Computed values

| compound | space group | case | method | remark | result |
|---|---|---|---|---|---|
| 4H-carborundum | P6₃mc, hexagonal | W on the C site (W_C), 4H polytype, hexagonal (h) C site, charge +3, 1 unpaired electron, W relaxed off the site, like an interstitial beside a vacancy, no free-carrier scattering, 1e20 defects/cm³ | PBEsol (partly with r2SCAN force constants) + T-matrix and Boltzmann transport | the same calculation in r2SCAN missed its lab check on dopants that give free carriers; the defect's scattering is probably a little low; leaves out scattering by the defect's spin or reorientation; from a small supercell, whose images affect the defect strongly | lattice thermal conductivity perpendicular to the c axis at 300 K 80.6 W/m·K; phonon thermal conductivity parallel to the c-axis at T = 300 K 78.2 W/m·K |
| bixbyite diindium trioxide | - | Li on the In site (Li_In), C2-symmetric In site, charge +1, 1 unpaired electron, no free-carrier scattering, 1e20 defects/cm³ | PBEsol (partly with r2SCAN force constants) + T-matrix and Boltzmann transport | the same calculation in r2SCAN missed its lab check on dopants that give free carriers; the defect's scattering is probably a little low; leaves out scattering by the defect's spin or reorientation | lattice thermal conductivity κ_L at 300 K for a boundary mean free path of 20 nm 2.96 W/m·K; lattice thermal conductivity κ_L at 300 K for a boundary mean free path of 100 nm 4.41 W/m·K; lattice thermal conductivity κ_L at 300 K for a boundary mean free path of 1000 nm 6.94 W/m·K |